| compound | system | functional | remark | occupied H single-particle level referenced to the conduction band edge, charge -1 [eV] |
|---|---|---|---|---|
| interstitial hydrogen in amorphous tin zinc oxide (Sn:Zn = 1:1) | average of 5 sites, each coordinated by 2 Zn | HSE06 | a learned potential made the glass; probably too shallow; leaves out levels buried in the valence band | -1.68 |
| interstitial hydrogen in amorphous indium silicon oxide (In:Si = 5:1) | average of 6 sites, each coordinated by 2 In | HSE06 | a learned potential made the glass; probably too shallow; leaves out levels buried in the valence band | -2.10 |